Computed values

Calculations on Zr dopant on the Si lattice site at the positive (interstitial) Frank partial in cubic Si (elemental silicon) (space group Fd-3m) (Burgers vector 1/3⟨111⟩, line along ⟨110⟩, fault plane (111), core structure: 5/7 ring, with every atom fourfold, one defect per 15.4 Å of line) with dielectric-dependent r²SCAN hybrid on r²SCAN geometries (remark: the same calculation in r2SCAN missed its lab check) yield a dislocation binding energy of the defect with charge 0, positive if attractive of 2.27 eV.

With PBEsol, we obtain for Bi on Ta's site at the ⟨100⟩ edge dislocation in Ta (space group Im-3m) (Burgers vector ⟨100⟩, line along ⟨011⟩, glide plane (011), one defect per 9.3 Å of line) (remark: the same calculation in r2SCAN missed its lab check) a segregation energy to the dislocation, sign chosen so that positive means attraction of 0.79 eV.

With HSE06 on r²SCAN geometries, we obtain for Zn-site Na at a full basal ⟨a⟩ screw dislocation in hexagonal ZnO (zinc(II) oxide) (space group P63mc) (Burgers vector 1/3⟨11-20⟩, line along ⟨11-20⟩, core structure: shuffle set, in the middle of a six-membered ring, one defect per 12.9 Å of line) (remark: the same calculation in r2SCAN missed its lab check in Si) a dislocation binding energy of the defect with charge -1, positive if attractive of 0.61 eV.

With r2SCAN, we obtain for Ni_Ga at the perfect screw dislocation in cubic GaAs (gallium(III) arsenide) (space group F-43m) (Burgers vector 1/2⟨110⟩, line along ⟨110⟩, core structure: glide set, reconstructed with a double period, one defect per 16.0 Å of line) (remark: this method missed its lab check in Si) a defect–dislocation binding energy at EF = EV + 0.14 eV, positive for attraction of 0.53 eV and a defect–dislocation binding energy at EF = EV + 0.79 eV, positive for attraction of 0.54 eV.

Calculations on substitutional In on the Ga site at the P core of the Lomer edge dislocation in cubic GaP (gallium(III) phosphide) (space group F-43m) (Burgers vector 1/2⟨110⟩, line along ⟨110⟩, glide plane (001), core structure: 5/7 ring, one defect per 15.4 Å of line) with r2SCAN (remark: this method missed its lab check in Si; the crystal between the cell's cores is strongly sheared) yield a defect–dislocation binding energy at EF = EV + 0.34 eV, positive for attraction of 0.66 eV and a defect–dislocation binding energy at EF = EV + 1.14 eV, positive for attraction of 0.66 eV.

With r2SCAN, we obtain for Ag on an interstitial site at the Shockley partial with a 90° angle between Burgers vector and dislocation line in cubic Ge (germanium) (space group Fd-3m) (Burgers vector 1/6⟨112⟩, line along ⟨110⟩, glide plane (111), core structure: glide set, with the double-period reconstruction, one defect per 16.1 Å of line) (remark: this method missed its lab check in Si) a defect–dislocation binding energy at EF = EV + 0.02 eV, positive for attraction of 0.96 eV and a defect–dislocation binding energy at EF = EV + 0.24 eV, positive for attraction of 0.96 eV.

With r²SCAN on PBEsol geometries, we obtain for Pd_Mo at the 71° mixed 1/2⟨111⟩ dislocation in cubic Mo (molybdenum) (space group Im-3m) (b = 1/2⟨111⟩, line direction ⟨111⟩, slip plane (110), defect spacing of 8.1 Å along the line) (remark: this method missed its lab check in other metals) a segregation energy to the dislocation, sign chosen so that positive means attraction of 0.88 eV.

With r²SCAN on PBEsol geometries, we obtain for Fe_W at the 71° mixed 1/2⟨111⟩ dislocation in cubic W (wolfram) (space group Im-3m) (b = 1/2⟨111⟩, line direction ⟨111⟩, slip plane (110), defect spacing of 8.2 Å along the line) (remark: this method missed its lab check) a segregation energy to the dislocation, sign chosen so that positive means attraction of 0.99 eV.

With r2SCAN, we obtain for Se on N's site at the threading edge (a-type) dislocation in GaN (space group P63mc) (Burgers vector 1/3⟨11-20⟩, line along [0001], glide plane (1-100), core structure: 8 ring, one defect per 10.4 Å of line) (remark: this method missed its lab check in Si; the clean core has a lower form, which was corrected for; the core shifts or is rebuilt, so it depends on the defects' spacing) a dislocation binding energy of the defect with charge +1, positive if attractive of 2.86 eV.

Calculations on Si_C at a 90° C-core Shockley partial on the (0001) basal plane of hexagonal SiC (carborundum) (space group P63mc) (4H polytype, Burgers vector 1/3⟨1-100⟩, line along ⟨11-20⟩, glide plane (0001), core structure: glide set, with the single-period reconstruction, one defect per 12.3 Å of line) with dielectric-dependent r²SCAN hybrid on r²SCAN geometries (remark: the same calculation in r2SCAN missed its lab check in Si; the clean core has a lower form, which was corrected for) yield a dislocation binding energy of the defect with charge 0, positive if attractive of 2.48 eV.

Calculations on interstitial hydrogen at the 30° Shockley partial with an aluminum core in cubic AlAs (aluminium arsenide) (space group F-43m) (Burgers vector 1/6⟨112⟩, line along ⟨110⟩, glide plane (111), core structure: glide set, with its core atoms paired along the line, one defect per 16.1 Å of line) with r2SCAN (remark: this method missed its lab check in Si; includes the potential of a charged line, which depends on the cell) yield a defect–dislocation binding energy at EF = EV + 0.69 eV, positive for attraction of 2.27 eV and a defect–dislocation binding energy at EF = EV + 1.4 eV, positive for attraction of 1.09 eV.

With r²SCAN on PBEsol geometries, we obtain for substitutional Ta on the Au site at the 1/2⟨110⟩ 60° dislocation in cubic Au (gold) (space group Fm-3m) (b = 1/2⟨110⟩, line direction ⟨110⟩, slip plane (111), defect spacing of 8.7 Å along the line) (remark: this method missed its lab check in other metals; only the best place tried, as it's hardly bound or is repelled) a segregation energy to the dislocation, sign chosen so that positive means attraction of -0.05 eV.

With r2SCAN, we obtain for Na on Zn's site at the Te core of the 30° Shockley partial in ZnTe (space group F-43m) (Burgers vector 1/6⟨112⟩, line along ⟨110⟩, glide plane (111), lowest core structure found, one defect per 17.3 Å of line) (remark: this method missed its lab check in Si; the core shifts or is rebuilt, so it depends on the defects' spacing; includes the potential of a charged line, which depends on the cell) a defect–dislocation interaction energy at EF = Eg/2 above the VBM, attraction counted as positive, charge +1 at the core and -1 in bulk of 0.14 eV and a dislocation binding energy of the defect with charge -1, positive if attractive of 0.27 eV.

With r2SCAN, we obtain for Cu_Ga at the Ga core of the 30° Shockley partial dislocation in cubic GaSb (gallium(III) antimonide) (space group F-43m) (Burgers vector 1/6⟨112⟩, line along ⟨110⟩, glide plane (111), core structure: glide set, with its core atoms paired along the line, one defect per 17.3 Å of line) (remark: this method missed its lab check in Si) a defect–dislocation interaction energy at EF = Eg/2 above the VBM, attraction counted as positive, charge 0 at the core and -2 in bulk of 0.08 eV, a dislocation binding energy of the defect with charge 0, positive if attractive of 0.30 eV, a dislocation binding energy of the defect with charge -1, positive if attractive of 0.12 eV and a dislocation binding energy of the defect with charge -2, positive if attractive of -0.06 eV.

With PBEsol, we obtain for substitutional Ti on the Ir site at the 1/2⟨110⟩ 60° dislocation in cubic Ir (iridium) (space group Fm-3m) (b = 1/2⟨110⟩, line direction ⟨110⟩, slip plane (111), defect spacing of 8.1 Å along the line) (remark: the same calculation in r2SCAN missed its lab check in other metals) a segregation energy to the dislocation, sign chosen so that positive means attraction of 0.47 eV.

With r2SCAN, we obtain for N-site P at an a+c mixed threading dislocation (TMD) in hexagonal AlN (aluminium nitride) (space group P63mc) (1/3⟨11-23⟩ dislocation on (1-100), line parallel to [0001], energetically preferred core among those found, defect–defect distance along the line 10.0 Å) (remark: this method missed its lab check in Si; may not be converged with the cell's size) a defect–dislocation binding energy at EF = EV + 0.9 eV, positive for attraction of 4.93 eV and a defect–dislocation binding energy at EF = EV + 3.58 eV, positive for attraction of 4.45 eV.